First-principles data

At the HSE06 on r2SCAN geometries level, an O atom (of a hydroxyl; neighbours Ga at 1.91 Å (which has 4 O), In at 2.24 Å (5 O), Zn at 2.33 Å (5 O); H at 0.973 Å; 0.97 Å from the defect) at interstitial H (charge -1; as a hydroxyl; nearest metals Ga at 2.5 Å, Zn at 2.6 Å, Ga at 2.6 Å, In at 2.8 Å and Ga at 3.0 Å) in amorphous InGaZnO<sub>4</sub> generated with a cooling rate of 270 K/ps (remark: such values missed their lab check; a learned potential made the glass; metals trap two of the electrons, and in HSE06 such forms are almost never as stable as charge +1; includes a lasting rearrangement of the glass) shows a ¹⁷O C_Q of -6.19 MHz and an asymmetry η<sub>Q</sub> of the quadrupole coupling tensor of 0.34.